- GaAlS2Se [Cm]: MS-PBEl hole effective mass m<sub>h</sub>* harmonically averaged over directions 1.079 m_e
- tetragonal Ba<sub>2</sub>TaS<sub>2</sub>Se<sub>2</sub> [I4/mmm, no. 139]: r²SCAN lattice parameter a 4.818 Å, unit-cell parameter c 16.46 Å, D<sub>calc</sub> 5.891 g/cc, mean nearest-neighbour (NN) spacing 2.727 Å, shortest interatomic distance 2.409 Å
- orthorhombic ScHfPt [Pnma, no. 62], Fe at the Pt position, 1 in 8: HSE substitution energy E<sub>sub</sub> 4.3 eV
- Ca2RhNiGe2 [P-4m2], neutral Ca vacancy, 24-atom cell, from the pure elements: r2SCAN+rVV10 formation energy 2.4 eV
- trigonal Cd<sub>2</sub>Hg<sub>2</sub>SSe<sub>3</sub> [P3m1, no. 156]: GGA-PBEsol c<sub>44</sub> 12.33 GPa, Poisson's ratio (Voigt–Reuss–Hill average) 0.375, polycrystalline longitudinal sound velocity 3.284 km s⁻¹, transverse sound velocity v<sub>t</sub> of the polycrystalline aggregate 1.470 km s⁻¹, Debye characteristic temperature from elastic data 163.3 K
- Sc2Hf3N4 [P-3m1], (10-10) surface, 8.3 Å film: PET-MAD-S 1.6 (machine-learned potential) γ<sub>surf</sub> 2.8 J/m2
- Rb3OI [P63/mmc], (11-20) surface, 15.4 Å film: r2SCAN+D4 ionisation energy 1.7 eV
- tetragonal Ba<sub>2</sub>Ag<sub>4</sub>Zn<sub>3</sub>Ga [P-4m2, no. 115]: vdW-DF2 D(E) averaged from about 0.4 eV below to about 0.4 eV above E<sub>F</sub> 0.532 states/eV per atom
- monoclinic W<sub>3</sub>Se<sub>5</sub>Te [Cm, no. 8]: vdW-DF (remark: doubtful: it includes the strain energy of another functional's geometry) formation enthalpy -0.3 eV/atom
- β-PbO2 [P42/mnm]: HSE12 calculated largest gap near E<sub>F</sub> 0.267 eV, calculated HOMO-LUMO energy gap ΔE<sub>HL</sub> 0.267 eV [experiment: optical gap 1.7 eV (β)]
- tetragonal NiSe<sub>2</sub> (001) surface [I4<sub>1</sub>/amd, no. 141], 9.7 Å film: GGA-PBEsol calculated band gap E<sub>g</sub> 0.0 eV
- rhombohedral CaHfN<sub>2</sub> [R-3m, no. 166]: SevenNet-0 (machine-learned potential) c<sub>44</sub> 81.44 GPa, Poisson's ratio (Voigt–Reuss–Hill average) 0.222, polycrystalline longitudinal sound velocity 5.798 km s⁻¹, transverse sound velocity v<sub>t</sub> of the polycrystalline aggregate 3.467 km s⁻¹, Debye characteristic temperature from elastic data 483.6 K